| crystal | system | theory | remark | segregation energy (mid-slab reference, negative values favourable) [eV per N] |
|---|---|---|---|---|
| a free-standing (111) film of 6 cation layers cut from polar orthorhombic (Pca21) HfO2 | polar axis c, with 1 × (OH⁻ added on the positive face and H⁺ added on the negative face), doped with 2 N for O and 1 O vacancy per 45 Å² cell, dopants in the outermost cation layer at the polarization's negative face | LDA on r2SCAN+rVV10 geometries | the same calculation in r2SCAN+rVV10 missed its lab check; includes a lasting rearrangement of the host; the doped film is only metastable with the dopants in the middle | -0.655 |